DFT results

## Pd9PtSb2 (P4/mmm)
DFT (r2SCAN) results
number of 4d electrons per palladium atom in filled states: 9.3
normalized first moment of the occupied Pd 4d projected density of states about EF: -2.71 eV
number of 5d electrons per platinum atom in filled states: 9.0
normalized first moment of the occupied Pt 5d projected density of states about EF: -2.46 eV
number of 5s electrons per antimony atom in filled states: 1.6
normalized first moment of the occupied Sb 5s projected density of states about EF: -9.99 eV

## bismuth sulphate (C2/c, monoclinic)
r2SCAN with spin–orbit coupling results
magnitude of the valence-band spin splitting: 0.00 meV
valence-band spin-splitting coefficient α: 0.00 eV Å
spin splitting ΔCB: 0.00 meV
spin-splitting parameter α of the conduction band: 0.00 eV Å

## Rb2(NH3)2C2 (C2/m, monoclinic)
DFT (r2SCAN) results
electron band mass: 1.00 mₑ

## Pd7SnSb2 (I4/mmm)
DFT (r2SCAN) results
calculated band-gap energy: 0.0 eV

## C8H7FO2 (P21/c)
r2SCAN+rVV10 results
hole effective mass at 2° from the a axis: 1.0 mₑ
effective mass of holes at 2° to the ab-plane normal: 4.9 mₑ
hole eff. mass (b direction): 22 mₑ

## Zr5Nb2 (I4/mmm)
DFT (r2SCAN) results
reflectivity for light of wavelength 450 nm: 53 %
reflectivity for light of wavelength 550 nm: 52 %
reflectivity for light of wavelength 633 nm: 59 %
reflectivity for light of wavelength 650 nm: 61 %

## Sr4PtAg (C2/c)
DFT (r2SCAN) results
nearest-neighbour bond length d(Sr–Pt): 2.95 Å
nearest-neighbour bond length d(Sr–Ag): 3.27 Å

## erbium monoarsenide (Fm-3m, cubic)
DFT (r2SCAN) results
modulus of rigidity: 61.8 GPa
tensile modulus: 150 GPa
Poisson ratio (ν): 0.21
crystal density: 8.48 g/cc
bulk modulus: 85.9 GPa
A^U: 0.45

## Gd3OsAl3Ge2 (P-62m, hexagonal)
DFT (r2SCAN) results
cell volume per atom: 20 Å³/atom

## GaAtCl (C2/m, monoclinic)
r2SCAN+rVV10 results
zz component of the Ga electric-field-gradient tensor in its principal axis system: -11.0 ×10²¹ V/m²
asymmetry parameter of the electric field gradient at Ga: 0.56
magnitude of CQ(Ga): 45.5 MHz
highest nuclear quadrupole resonance frequency of gallium: 23.9 MHz
zz component of the At electric-field-gradient tensor in its principal axis system: -112 ×10²¹ V/m²
asymmetry parameter of the electric field gradient at At: 0.27

## CrGe2F6 (C2/c, monoclinic)
r2SCAN+U+rVV10 results
number of 3d electrons per chromium atom in filled states: 4.3
mean energy of the filled chromium 3d states measured from the valence band edge: -1.55 eV
number of 4s electrons per germanium atom in filled states: 1.7
mean energy of the filled germanium 4s states measured from the valence band edge: -5.83 eV
number of 4p electrons per germanium atom in filled states: 1.0
mean energy of the filled germanium 4p states measured from the valence band edge: -5.48 eV

## La3Pd4Ga2 (C2/m)
DFT (r2SCAN) results
zz component of the Ga electric-field-gradient tensor in its principal axis system: 6.31 ×10²¹ V/m²
asymmetry parameter of the electric field gradient at Ga: 0.16
magnitude of CQ(Ga): 26.1 MHz
highest nuclear quadrupole resonance frequency of gallium: 13.1 MHz